Calculated properties

When the (110) surface of TaNb9 [P4/mmm] (9.2 Å film) is calculated with HSE12s (remark: doubtful: it includes the strain energy of another functional's geometry), the surface energy is 2.3 J/m^2.
When the (010) face of Zr$_{3}$Zn$_{4}$In$_{2}$ [C2/m] (8.8 Å slab) is calculated with vdW-DF-C09 (remark: doubtful: it includes the strain energy of another functional's geometry), the surface energy is 1.9 J/m^2.
We ran HSE06 hybrid DFT on the (11-20) face of CaCdPH [P6$_{3}$mc] (4.2 Å slab) and found that its surface energy is 0.6 J/m^2.
We ran rMS-RPBEl on the (100) face of LaOsGe$_{3}$ [I4mm] (17.7 Å slab) (remark: doubtful: it includes the strain energy of another functional's geometry) and found that its surface energy is 1.2 J/m^2.